Formula & Symmetry & Method & Incompressibility [GPa] & measured \\
\hline
ordered Mg$_{0.75}$Cd$_{0.25}$Fe$_{2}$ & R3m, #160 & DFT-r2SCAN & 102 & - \\
InSbSe & C2/m, #12 & r2SCAN+rVV10 & 29 & - \\
GaOF & Pmn2$_{1}$, #31 & DFT-r2SCAN & 169 & - \\
La$_{2}$PbHO & I$\bar{4}$m2, #119 & r2SCAN+rVV10 & 70 & - \\
AgHgAsO4 & Fdd2 & DFT-r2SCAN & 69 & - \\
Sc5SbTe4 & I4/m & DFT-r2SCAN & 67 & - \\
NaBaSbS$_{3}$ & P2$_{1}$/c, #14 & DFT-r2SCAN & 31 & - \\
CuAlGeS$_{4}$ & I$\bar{4}$, #82 & r2SCAN+rVV10 & 56 & - \\
Pd$_{3}$Te$_{4}$ & P$\bar{3}$m1, #164 & r2SCAN+rVV10 & 86 & - \\
NiIr$_{3}$Si$_{2}$ & P$\bar{4}$m2, #115 & DFT-r2SCAN & 249 & - \\
Hf$_{4}$S & P2/c, #13 & DFT-r2SCAN & 122 & - \\
rubidium hexaboride & Pm$\bar{3}$m, #221 & DFT-r2SCAN & 138 & - \\
NbNi$_{8}$ & I4/mmm, #139 & r2SCAN+rVV10 & 231 & - \\
CaCu5-type YFe$_{5}$ & P6/mmm, #191 & DFT-r2SCAN & 119 & - \\
pyrochlore scandium digermanate & - & DFT-r2SCAN & 235 & - \\
Sc$_{2}$Ti$_{2}$O$_{7}$ & Fd$\bar{3}$m, #227 & r2SCAN+rVV10 & 215 & - \\
NP-LaPdSn & - & DFT-PBEsol & 87 & - \\
Y3SnSe2 & P-3m1 & DFT-r2SCAN & 66 & - \\
Ag2NiGeO4 & P2/m & r2SCAN+U & 155 & - \\
Ti$_{2}$IrGa$_{3}$ & P6$_{3}$/mmc, #194 & DFT-r2SCAN & 160 & - \\
nickel orthotitanate & Fd$\bar{3}$m, #227 & r2SCAN+U & 196 & - \\
CeMg2Si2-type BaPd$_{2}$As$_{2}$ & - & r2SCAN+rVV10 & 63 & - \\
Fe2BiO & I41/amd & DFT-r2SCAN & 85 & - \\
SnV$_{4}$O$_{12}$ & P$\bar{1}$, #2 & r2SCAN+rVV10 & 90 & - \\
marcasite-type RuTe2 & Pnnm & DFT-r2SCAN & 115 & - \\
VAl$_{2}$ & I4$_{1}$/amd, #141 & DFT-r2SCAN & 135 & - \\
1T-moly disulfide & - & r2SCAN+rVV10 & 52 & MoS2 (P63/mmc): bulk modulus 53.4 GPa \\
Ac2PtSe & R-3m & r2SCAN+rVV10 & 64 & - \\
Sr$_{7}$Au$_{3}$ & P6$_{3}$mc, #186 & DFT-r2SCAN & 23 & - \\
YHf4N4 & I4/m & DFT-r2SCAN & 215 & - \\
Ti3P-type Nb$_{3}$Si & - & DFT-r2SCAN & 190 & - \\
ThRu$_{3}$C & Pm$\bar{3}$m, #221 & DFT-r2SCAN & 235 & - \\